Computed values

We ran PET-OMat-S (machine-learned potential) on mercury(II) bromide (HgBr2) (P3m1, No. 156) (remark: doubtful: it includes the strain energy of another functional's geometry) and found that its heat of formation is -0.54 eV atom⁻¹. Experiment gives HgBr2 (Cmc21) a formation enthalpy of -171 kJ/mol (298 K).
We ran rVV10 on Sn2PtS6 (P-31m, No. 162) and found that its heat of formation is -0.52 eV atom⁻¹.
When Al2Sn2Si2O11 (P-1, No. 2) is calculated with PBEsol+D3(BJ) (remark: doubtful: it includes the strain energy of another functional's geometry), the heat of formation is -2.31 eV atom⁻¹.
When ZrNbAl6 (C2/m, No. 12) is calculated with TM (remark: doubtful: it includes the strain energy of another functional's geometry), the heat of formation is -0.45 eV atom⁻¹.
When Sr2AgMg (Amm2, No. 38) is calculated with HSE, the heat of formation is -0.14 eV atom⁻¹.
We ran DFT-LDA on FeCd2Ag (P4/mmm, No. 123) (remark: doubtful: it includes the strain energy of another functional's geometry) and found that its heat of formation is 0.17 eV atom⁻¹.
When BaLaAuS2Se (Cmcm, No. 63) is calculated with r2SCAN+D4, the heat of formation is -1.89 eV atom⁻¹.
We ran GGA-PBEsol on BaTiP2O8 (P-3m1, No. 164) and found that its heat of formation is -2.83 eV atom⁻¹.